compound & symmetry & system & experiment & method & result \\
\hline
Cs4Au3F13 & C2 & - & - & DFT-r2SCAN & density 5.49 g/cm³; energy above competing phases 22 meV/atom; cohesive energy 3.25 eV/atom \\
P2O2I5Cl & P1 & - & - & optB86b-vdW & density 3.70 g/cm³ \\
LaHBr2 & P6_3/mmc & - & - & rev-vdW-DF2 & density 4.93 g/cm³; energy above competing phases -42 meV/atom \\
Ir2As & Fm-3m & - & - & DFT-r2SCAN & density 16.24 g/cm³; energy above competing phases 235 meV/atom; cohesive energy 5.75 eV/atom; states at Fermi level 0.27 per eV per atom \\
U5Sb4 & P6_3/mcm & - & density = 12.14 g/cm³ (hexagonal) & r²SCAN+rVV10 & density 11.31 g/cm³; energy above competing phases 26 meV/atom; cohesive energy 5.13 eV/atom; states at Fermi level 0.88 per eV per atom \\
Lu2NbO5(OH) & Cc & - & - & DFT-r2SCAN & density 7.47 g/cm³; energy above competing phases 75 meV/atom; cohesive energy 6.56 eV/atom \\
Np2Ni2Sn & P4/mbm & - & - & DFT-r2SCAN & density 11.70 g/cm³; energy above competing phases -5 meV/atom; cohesive energy 4.67 eV/atom; states at Fermi level 0.79 per eV per atom \\
B3PO3 & Amm2 & - & - & DFT-r2SCAN & density 2.24 g/cm³; energy above competing phases 237 meV/atom; cohesive energy 6.07 eV/atom \\
KBa2CrTe5 & P2_1/m & - & - & r²SCAN+rVV10 & density 5.52 g/cm³; cohesive energy 3.67 eV/atom; states at Fermi level 0.192 per eV per atom \\
CsBa3PbBi & Pmc2_1 & - & - & r²SCAN+rVV10 & density 5.77 g/cm³; energy above competing phases 33 meV/atom; cohesive energy 2.99 eV/atom \\
ThPtGe & P6_3mc & - & - & DFT-HSE06 & density 12.81 g/cm³ \\
KAgBa3Te3 & P4/mmm & - & - & r²SCAN+rVV10 & density 4.60 g/cm³; energy above competing phases 106 meV/atom; cohesive energy 3.77 eV/atom \\
Cs2LaIO6 & R-3m & - & - & r²SCAN+rVV10 & density 5.71 g/cm³; energy above competing phases 19 meV/atom; cohesive energy 4.28 eV/atom \\
vacancy-ordered double perovskite Rb2SnBr6 & Fm-3m & - & - & r²SCAN+rVV10 & density 4.31 g/cm³; energy above competing phases -103 meV/atom; cohesive energy 2.96 eV/atom \\
TmCu2Ge2 & I4/mmm & - & - & DFT-r2SCAN & density 8.99 g/cm³; energy above competing phases -13 meV/atom; states at Fermi level 0.20 per eV per atom \\
GeSiH2 & P3m1 & - & - & DFT-r2SCAN & density 2.39 g/cm³; cohesive energy 3.24 eV/atom \\
BaAg2Te2 & P-3m1 & - & - & r²SCAN+rVV10 & density 6.57 g/cm³; cohesive energy 3.60 eV/atom \\
LiCr2VO6 & R3 & - & - & DFT-r2SCAN & density 4.50 g/cm³; energy above competing phases 54 meV/atom; cohesive energy 5.47 eV/atom \\
VTcBr4Cl2 & C2 & - & - & r²SCAN+U & density 3.97 g/cm³; energy above competing phases -5 meV/atom \\
Mo3Pt & P6_3/mmc & - & - & DFT-r2SCAN & density 12.90 g/cm³; energy above competing phases 125 meV/atom; cohesive energy 5.69 eV/atom; states at Fermi level 0.96 per eV per atom \\
Li2BaSrH6 & Fm-3m & - & - & DFT-r2SCAN & density 3.42 g/cm³; energy above competing phases 8 meV/atom; cohesive energy 2.71 eV/atom \\
FeGe2TaO8 & Pm & - & - & r²SCAN+U & density 6.85 g/cm³ \\
Fe3O4 & I41/amd & - & Fe3O4 (inverse spinel, Fd-3m): density = 5.2 g/cm³ & r²SCAN+U & density 5.02 g/cm³; energy above competing phases 16 meV/atom \\
GdV2Ru4Si2 & P4/nmm & - & - & DFT-r2SCAN & density 8.71 g/cm³; energy above competing phases -18 meV/atom; cohesive energy 6.00 eV/atom; states at Fermi level 0.51 per eV per atom \\
TiSe2 & P-3m1 & ISPIN = 1 & TiSe2 (P-3m1): cohesive energy = 4.49 eV per atom (heats of formation); TiSe2 (hexagonal, P-3m1): density = 5.26 g/cm³ & DFT-PBE & density 4.68 g/cm³; cohesive energy 4.63 eV/atom; states at Fermi level 0.30 per eV per atom \\
K2Pd3Pb4 & R-3m & - & - & DFT-r2SCAN & density 8.37 g/cm³; states at Fermi level 0.56 per eV per atom \\
KGaI2 & P4/mmm & - & - & DFT-r2SCAN & density 3.74 g/cm³; energy above competing phases 110 meV/atom; cohesive energy 2.53 eV/atom \\
RbCr5Te8 & C2/m & - & - & DFT-r2SCAN & density 5.82 g/cm³; cohesive energy 3.18 eV/atom; states at Fermi level 0.201 per eV per atom \\
LiBe6 & P-6m2 & - & - & DFT-r2SCAN & density 1.65 g/cm³; cohesive energy 3.41 eV/atom; states at Fermi level 0.169 per eV per atom \\
clinopyroxene NaScGe2O6 & - & - & - & DFT-r2SCAN & density 4.13 g/cm³; energy above competing phases -36 meV/atom; cohesive energy 5.42 eV/atom \\
Ta4OsC3 & P6_3/mmc & - & - & DFT-PBE & density 15.60 g/cm³; energy above competing phases 64 meV/atom; cohesive energy 8.56 eV/atom; states at Fermi level 0.48 per eV per atom \\
PtTa2S6 & C2/m & - & - & rev-vdW-DF2 & density 7.14 g/cm³; energy above competing phases -23 meV/atom; states at Fermi level 0.13 per eV per atom \\